Simulation summary

With r2SCAN+rVV10, we obtain for a nitrogen adatom on silver (111) a d_min(adatom–Ag) at the lowest-energy adsorption site of 2.07 Å, a had at the global-minimum site (zero at the clean surface's outermost atom) of 1.15 Å, a net atomic charge from Bader analysis at the most stable site of -0.82 e, an adatom spin moment magnitude (Hirshfeld) at the preferred adsorption site of 0.35 Bohr magnetons and an energy in the hcp hollow less that in the fcc hollow of 0.128 eV.